First-principles data

tetragonal ZnHg2Te3 (I-4m2, #119) by Stillinger-Weber (force field) → elastic constant C44 17.68 GPa, Poisson's ratio (Hill average) 0.344, longitudinal speed of sound in a polycrystal 3.006 km/s, transverse speed of sound in a polycrystal 1.465 km/s, elastic Debye temperature 154.6 K
rhombohedral InAl3P2As2 (R3m, #160), pressurized to 2 GPa by DD-PBE0 → calculated smallest direct gap 2.505 eV